Computed values

[DFT-PBEsol] Pt₂NCl (P-4m2), (001)-plane biaxial strain: -0.8%: energy relative to the unstrained cell = 1.015 meV/atom, mean in-plane stress, positive in tension = -1.267 GPa
[TPSS] PbCdTe2 (P3m1): electron effective mass = 0.34 electron masses
[vdW-DF-C09] MoSeTe (Pm): volume = 23.0 Å³ per atom
[DFT-r2SCAN] Sr₃Bi₂O₈ (R-3m) (remark: without LO-TO splitting): highest zone-center phonon = 732 cm⁻¹